orthorhombic FePt₂ in Cmcm, #63 by DFT (r2SCAN) -> mean Bader basin volume (Fe) 9.9 Å³, mean Bader basin volume (Pt) 16.7 Å³
monoclinic CaW₂O₆ in C2/m, #12 by r²SCAN+U -> mean Bader basin volume (Ca) 12.5 Å³, mean Bader basin volume (W) 10.0 Å³, mean Bader basin volume (O) 14.5 Å³